Simulation summary

PET-OMat-S (machine-learned potential) gives the (100) surface plane of Co2Cu5 (No. 12) (4.1-Å-thick slab) an E_surf of 1.80 J m-2.
r2SCAN+SOC predicts that Hf3TaN4 (No. 25) has a DOS within ~0.4 eV of E_F of 0.307 states/eV per atom.
DFT (PBEsol) gives As substituting for S in Ag3SbS2Se2 (C2) (1 in 8) an energy of substitution of 0.98 eV.
DFT (r2SCAN) predicts that Cl substituting for S (site 1 of 3) in La3NiInS7 (P63) (1 in 14) (remark: not the ground state; doubtful: the run may have ended in a false, metastable or unconverged electronic or spin state) has an energy of substitution of 0.25 eV.
HSEsol predicts that an ultrathin sheet of HfZr2S3Se3 (remark: doubtful) has an IP of 6.42 eV.
EAM (force field) predicts that FePtPdNi (No. 160) has an elastic constant C44 of 47.92 GPa, a Poisson's ratio ν_H in the Hill approximation of 0.364, a polycrystalline longitudinal sound velocity of 4.371 km/s, a transverse acoustic velocity v_T in polycrystalline form of 2.022 km/s and a Debye temperature from elastic constants of 289.0 K.
DFT (r2SCAN) gives GeSe2 (Fdd2) a lattice constant a of 12.43 Å, a cell length b of 23.88 Å and a length of lattice vector c of 7.402 Å.
DFT (r2SCAN) predicts that the (11-20) surface plane of Pb3CdS2Se2 (No. 166) (8.3-Å-thick slab) has an IP of 5.02 eV.
TM gives the (10-10) surface of BaPdAg2 (R-3m) (8.0 Å film) (remark: doubtful: the cells may differ in a second way, such as a distortion that only some of them made, so their differences needn't come from the stated change) an E_vac − E_F of 3.58 eV.
HSE03 predicts that a neutral missing indium atom in AuAgIn (No. 107) (calculated in a cell of 27 atoms) has a DOS within ~0.4 eV of E_F of 0.291 states/eV per atom.
DFT (r2SCAN) predicts that Mg4La4BiSb3O2 (Amm2) has a formation energy per atom of -1.49 eV atom⁻¹.
DFT (r2SCAN) predicts that Cu10In5B5Se19Br (No. 1) has a largest atomic spin magnetic moment of 0.307 μ_B.